Ti₃Se₄(110) surface (space group C2/m), 6.7 Å thick by optB88-vdW -> electronic density of states near the Fermi level (within about 0.2 eV) 0.874 states/eV per atom
Pd₂PtGe₂(100) surface (space group Cmc2₁), 3.8 Å thick by GGA-PBEsol -> work function φ 4.81 eV
TaNb₂MoS₈ (space group P6̄m2) by r²SCAN+D3(BJ) (remark: doubtful) -> electronic density of states near the Fermi level (within about 0.4 eV) 0.311 states/eV per atom, spin polarization near the Fermi level -38.99 %
CsZnAs (space group P4/nmm) by GGA-PBEsol -> elastic stiffness constant C44 11.35 GPa, ν_H 0.184, polycrystalline longitudinal sound velocity 2.633 km s⁻¹, transverse elastic wave velocity in the polycrystal 1.639 km s⁻¹, Debye characteristic temperature from elastic data 177.9 K
SrCaPtAu(110) surface (space group F4̄3m), 7.6 Å thick by r²SCAN+rVV10 -> work function φ 2.85 eV
Li₅ReO₆ (space group C2/m), point defect Cd(Li) (site 1 of 3), site fraction 1/20 by HSE12s -> calculated largest energy gap near the Fermi level 2.462 eV, calculated energy gap between occupied and unoccupied states 0.110 eV, total spin magnetic moment of the cell 1 μB, largest local magnetic moment (spin contribution) 0.275 μB
RuIr (space group Cm), point defect Pt(Ru) (site 5 of 5), site fraction 1/15 by DFT-LDA -> electronic density of states near the Fermi level (within about 0.4 eV) 0.976 states/eV per atom
HfNi₂Si₂ (space group I4/mmm), point defect Bi(Ni), site fraction 1/10 by GGA-PBEsol -> energy of substitution 5.68 eV